| crystal | symmetry | case | method | result | lab value |
|---|---|---|---|---|---|
| aluminum tetraoxycarbide | No. 36 | - | v2-sregTM | optical absorption threshold at 10 per micron 5.210 eV; power reflection coefficient at 589 nm 9.307 %; refractive index at 589 nm 1.878; 589 nm extinction coefficient 0.000; refractive index at 193 nm 2.425; 193 nm extinction coefficient 0.780 | Al4CO4 (orthorhombic): refractive index = 2.01 (at 589 nm, greatest principal value) |
| Sc2GaF9 | No. 164 | uniaxially strained by -3.6% along [0001], zero transverse strain | GLLB-SC | electron effective mass m* 0.98 m0 | - |
| Cr2GeN | No. 194 | - | r²SCAN | density ρ 6.681 g/cc; mean nearest-neighbor separation 2.191 Å; a-axis lattice constant 2.968 Å; unit-cell edge length c 12.42 Å; ⟨d⟩ from the Cr site to its 3 NNs 2.047 Å | - |
| PtSeO4 | Cmcm | at 2.5 GPa | HSE06 | electron effective mass m* 0.47 m0 | - |